crystal & symmetry & method & ρ [g cm⁻³] & energy above the lowest-energy combination of other phases [meV atom⁻¹] & cohesive energy per atom [eV per atom] & total density of states (TDOS) at EF [per eV per atom] \\
\hline
Sc2Au2InSn & P-4m2 & r²SCAN & 8.75 & 24 & 4.20 & 0.57 \\